Simulation summary

* Ti₂ON (No. 123): r²SCAN mean imaginary part of the interband dielectric function from 800 to 2500 nm 29
* TiGa₅Y₃O₁₄ (No. 150): r²SCAN bulk modulus B0 156 GPa
* Al₃CuSr (No. 107): r²SCAN rigidity modulus 45.9 GPa, elastic modulus 112 GPa, Poisson ratio 0.22, mass per unit volume 3.81 g cm⁻³, bulk modulus −V(∂P/∂V) 67.5 GPa, universal elastic anisotropy (AU) 0.47
* Ta₂TiSb (No. 40): r²SCAN first-neighbor distance r(Ti–Ta) 2.61 Å, shortest Ta–Ta distance 2.64 Å, first-neighbor distance r(Ti–Sb) 2.89 Å